Calculated properties

According to r2SCAN+rVV10, monoclinic ZrV2Te6 (C2/m) has a N(EF) of 0.51 per eV per atom.

According to DFT-r2SCAN, hexagonal La3Ni2RhSn3 (P-62m) has a N(EF) of 0.37 per eV per atom.

According to DFT-r2SCAN, orthorhombic MnIr5 (Amm2) has a N(EF) of 0.96 per eV per atom.

At the DFT-r2SCAN level, tetragonal Hf3Fe2Co (P4/mmm) shows a N(EF) of 0.44 per eV per atom.

At the r2SCAN+rVV10 level, AuTaTe5 (Cmcm) shows a N(EF) of 0.29 per eV per atom.

According to DFT-r2SCAN, orthorhombic LaAu2As2 (Cmcm) has a N(EF) of 0.33 per eV per atom.

According to DFT-r2SCAN, CrNi8Ir2 (C2/m) has a N(EF) of 1.09 per eV per atom.

At the r2SCAN+rVV10 level, La8P3Se4F (R-3m) shows a N(EF) of 0.48 per eV per atom.

At the DFT-r2SCAN level, orthorhombic ScCo6Al5 (Cmmm) shows a N(EF) of 0.20 per eV per atom.

At the DFT-r2SCAN level, cubic SrCoZn3 (Pm-3m) shows a N(EF) of 0.48 per eV per atom.

At the DFT-r2SCAN level, tetragonal SmCu4Al8 (I4/mmm) shows a N(EF) of 0.24 per eV per atom.

At the DFT-r2SCAN level, cubic LaAgAu2 (Fm-3m) shows a N(EF) of 0.36 per eV per atom.

According to DFT-r2SCAN, monoclinic Ti8Mo2Rh (C2/m) has a N(EF) of 0.98 per eV per atom.

According to r2SCAN+rVV10, orthorhombic SrScBi3 (Pbcm) has a N(EF) of 0.43 per eV per atom.

According to DFT-r2SCAN, hexagonal Y2Fe6Co6P7 (P-6) has a N(EF) of 0.39 per eV per atom.

According to DFT-r2SCAN, monoclinic VFe3As4 (Pm) has a N(EF) of 0.15 per eV per atom.